Calculated properties

formula  space group  system  method  remark  result
Ba2TiNbS6  P-3m1  -  DFT-LDA  -  N(E) within ~0.2 eV of E_F 0.113 states/eV per atom
Ru₅Pt  P-6m2, #187  (0001)-plane biaxial strain: +1.5%  PBE+SOC  -  N(E) within ~0.2 eV of E_F 1.000 states/eV per atom
Mg₂Pt₃Zn  R-3m, #166  -  DFT-LDA  -  N(E) within ~0.2 eV of E_F 0.417 states/eV per atom
CdTe  P63/mmc  -  MS2  doubtful  N(E) within ~0.2 eV of E_F 0.183 states/eV per atom
WSnSe₄  -  two-dimensional structure  GGA-PBE  -  N(E) within ~0.2 eV of E_F 0.447 states/eV per atom
TeMoO₆  P4/mmm, #123  using the WMoO₆ cell parameters  r2SCAN meta-GGA  doubtful  N(E) within ~0.2 eV of E_F 0.059 states/eV per atom
Ba2CuTlO5  P4/mmm  -  GGA-PBE  doubtful  N(E) within ~0.2 eV of E_F 0.652 states/eV per atom
Ni₃Ga₄  C2/m, #12  sheared by +3% between the [010] and [100] axes  GGA-PBEsol  -  N(E) within ~0.2 eV of E_F 0.460 states/eV per atom; energy relative to the unstrained structure 1.315 meV/atom; τ 1.009 GPa
BaAl₂SnO₆  P4/mmm, #123  -  DFT-LDA  -  N(E) within ~0.2 eV of E_F 0.207 states/eV per atom
CrMoN₂  P-3m1, #164  P = 8 GPa  GGA-PBE  doubtful  N(E) within ~0.2 eV of E_F 0.658 states/eV per atom; mean Fermi velocity ⟨v_F⟩ 4.499 10⁵ m/s
Hf₄C₃N  Pm-3m, #221  (001)-plane biaxial strain: +2.4%  GGA-PBE  -  N(E) within ~0.2 eV of E_F 0.182 states/eV per atom; energy relative to the unstrained structure 24.10 meV/atom; avg. in-plane stress (+ = tension) 12.50 GPa
CaC2-type YC₂  -  (100)-plane biaxial strain: +2%  GGA-PBE  -  N(E) within ~0.2 eV of E_F 0.278 states/eV per atom; mean Fermi velocity ⟨v_F⟩ 8.742 10⁵ m/s; energy relative to the unstrained structure 9.968 meV/atom; avg. in-plane stress (+ = tension) 5.616 GPa
Pb₂ZnSe₂Te  Immm, #71  -  GGA-PBE  -  N(E) within ~0.2 eV of E_F 0.084 states/eV per atom
hcp Cd  P6₃/mmc, #194  -  GGA-PBEsol  -  N(E) within ~0.2 eV of E_F 0.217 states/eV per atom; mean Fermi velocity ⟨v_F⟩ 14.39 10⁵ m/s
HfTiN₂  P-6m2, #187  biaxially strained by -3% in the (10-10) plane, cell otherwise fixed  GGA-PBEsol  -  N(E) within ~0.2 eV of E_F 0.663 states/eV per atom; spin polarisation in the vicinity of the Fermi level 7.31 %; maximum atom-resolved spin moment 0.280 μ_B; avg. in-plane stress (+ = tension) -23.56 GPa
In₂GaP₂Sb  I4mm, #107  -  r2SCAN+SOC  doubtful  N(E) within ~0.2 eV of E_F 0.502 states/eV per atom